Calculated properties

Al3As2Sb in I-4m2, No. 119 (at 4 GPa) was studied in r2SCAN (remark: without LO-TO splitting), where its highest Γ-point phonon frequency equals 394 1/cm. HfSi2GeSe8 in Cmm2, No. 35 was studied in MACE-MPA-0 (machine-learned potential) (remark: without LO-TO splitting), where its highest Γ-point phonon frequency equals 261 1/cm. ScNiMg in P-62m, No. 189 was studied in PBEsol (remark: without LO-TO splitting), where its highest Γ-point phonon frequency equals 331 1/cm. Within PBEsol, K2AlH5 in P4/mmm (remark: without LO-TO splitting) is found to have a highest Γ-point phonon frequency of 1504 1/cm.